First-principles data

| Crystal | Symmetry | System | Functional | Remark | Calculated lowest direct bandgap [eV] | experimental value |
|---|---|---|---|---|---|---|
| Si2CGe | Pmn21 | (100) surface, 6.9 Å film | WC | - | 0.745 | - |
| Sb4SeS5 | Cm | sheet, 3 layers | PBE0@PBE | - | 0.945 | - |
| AlLiH4(110) surface | No. 215 | 8.5 Å film | r2SCAN | - | 4.725 | - |
| InGaSe2 | R3m | sheet, 1 layer | PBE+D3(BJ) | - | 1.638 | - |
| As2Se3 | No. 166 | - | HSE06+D3(BJ) | - | 0.518 | As2Se3 (phase not stated): smallest direct gap = 2.2 eV (single crystal, optical absorption and photoconduction) |
| zincblende HfC(110) surface | - | 14.3 Å film | LDA | doubtful: the gap is so narrow that the bands may be crossed or inverted | 0.351 | - |
| rutile HfO2 | P42/mnm | (001) surface, 14.6 Å film | HSE06@PBE | - | 5.205 | bulk HfO2 (phase not stated): smallest direct gap = 5.9 eV |
| GaAl4Sb5 | Imm2 | (100) surface, 8.7 Å film | vdW-DF2 | - | 0.939 | Al0.8Ga0.2Sb (alloy, F-43m): band gap = 1.49 eV (300 K, cast ingot, p-type 8.6e17 to 2.8e18 cm-3, optical) |
| ordered Mg0.25Cd0.5Zn0.25S(11-20) surface | No. 156 | 4.0 Å film | PBEsol | - | 2.785 | - |
| LiOH | No. 129 | two-dimensional structure, 2 layers | r²SCAN+D4 | - | 4.664 | - |
| ordered In0.5Al0.5As0.5Sb0.5(11-20) surface | No. 160 | 8.7 Å film | PW91 | - | 1.095 | - |
| HgCd2S2Se(11-20) surface | No. 156 | 6.4 Å film | BLYP | - | 1.509 | - |